DFT results

1. ZrC [Fm-3m], dissolved Fe, rich limits set by the pure elements or spontaneous vacancies, ignoring other compounds: RPBE on r2SCAN geometries (remark: not checked against measurements) equilibrium activation energy for diffusion by the interstitial mechanism, relative to its most stable site (Zr-rich limit) 2.37 eV, equilibrium activation energy for diffusion by the interstitial mechanism, relative to its most stable site (C-rich limit) 3.25 eV
2. Ta$_2$C (ditantalum carbide) [P$\bar{3}$m1, No. 164], Cr impurity, chemical-potential range limited by precipitation of the pure elements or by vacancies forming spontaneously, without other compounds as competing phases: RPBE on r2SCAN geometries (remark: not checked against measurements) equilibrium activation energy for diffusion by the interstitial mechanism, relative to its most stable site (Ta-rich limit) 6.39 eV, equilibrium activation energy for diffusion by the interstitial mechanism, relative to its most stable site (C-rich limit) 7.38 eV
3. Ni3Si [Pm-3m], dissolved Cd, rich limits set by the pure elements or spontaneous vacancies, ignoring other compounds: optB86b-vdW on r2SCAN geometries (remark: not checked against measurements) equilibrium activation energy for diffusion by the interstitial mechanism, relative to its most stable site (Ni-rich limit) 5.87 eV, equilibrium activation energy for diffusion by the interstitial mechanism, relative to its most stable site (Si-rich limit) 5.31 eV
4. RhSi (rhodium monosilicide) [Pnma, No. 62], Nb impurity, chemical-potential range limited by precipitation of the pure elements or by vacancies forming spontaneously, without other compounds as competing phases: r2SCAN (remark: not checked against measurements) equilibrium activation energy for diffusion by the interstitial mechanism, relative to its most stable site (Rh-rich limit) 4.27 eV, equilibrium activation energy for diffusion by the interstitial mechanism, relative to its most stable site (Si-rich limit) 4.66 eV
5. Ti5Si3 [P63/mcm], dissolved Nb, rich limits set by the pure elements or spontaneous vacancies, ignoring other compounds: optB86b-vdW on r2SCAN geometries (remark: not checked against measurements) equilibrium activation energy for diffusion by the interstitial mechanism, relative to its most stable site (Ti-rich limit) 3.20 eV, equilibrium activation energy for diffusion by the interstitial mechanism, relative to its most stable site (Si-rich limit) 4.44 eV
6. MoC (molybdenum monocarbide) [P$\bar{6}$m2, No. 187], Ga impurity, chemical-potential range limited by precipitation of the pure elements or by vacancies forming spontaneously, without other compounds as competing phases: r2SCAN (remark: not checked against measurements) equilibrium activation energy for diffusion by the interstitial mechanism, relative to its most stable site (Mo-rich limit) 4.23 eV, equilibrium activation energy for diffusion by the interstitial mechanism, relative to its most stable site (C-rich limit) 4.66 eV
7. TaSi$_2$ (tantalum disilicide) [P6$_2$22, No. 180], Sb impurity, chemical-potential range limited by precipitation of the pure elements or by vacancies forming spontaneously, without other compounds as competing phases: r2SCAN (remark: not checked against measurements) equilibrium activation energy for diffusion by the interstitial mechanism, relative to its most stable site (Ta-rich limit) 7.15 eV, equilibrium activation energy for diffusion by the interstitial mechanism, relative to its most stable site (Si-rich limit) 6.46 eV
8. Mo$_2$C (molybdenum hemicarbide) [Pbcn, No. 60], Li impurity, chemical-potential range limited by precipitation of the pure elements or by vacancies forming spontaneously, without other compounds as competing phases: PBEsol on r2SCAN geometries (remark: not checked against measurements) equilibrium activation energy for diffusion by the interstitial mechanism, relative to its most stable site (Mo-rich limit) 3.63 eV, equilibrium activation energy for diffusion by the interstitial mechanism, relative to its most stable site (C-rich limit) 3.93 eV